DFT results

According to r2SCAN molecular dynamics, one impact of a neutral 25 eV F atom on self-standing graphene sheet (normal incidence, impact parameters 1.10 Å and 1.11 Å to two topmost C atoms, T = 0 K) (remark: not checked against measurements; one trajectory, not a mean) has a kinetic energy of the transmitted F of 3.30 eV, a share of its energy that the transmitted F keeps of 13.2 %, an exit angle of the transmitted F (from the normal) of 13 degrees and a scattering angle of the transmitted F (from its incident direction) of 13 degrees.